Computed values

Calculations on L12 Pt3Sn (Pm-3m) with GGA-PBE (remark: without LO-TO splitting) yield a highest optical phonon frequency at Γ of 164 1/cm.